* hexagonal CdS (cadmium sulphide) [P63mc, #186], γ-line for a rigid shift of 1/3[-12-10] on the (10-10) plane, between atomic planes 2.40 Å apart: DFT (r2SCAN) Burgers vector magnitude of the slip 4.164 Å